Within HISS, Sr2MnReSi2 (P-4m2) is found to have a magnetization M of 0.6 μB per atom.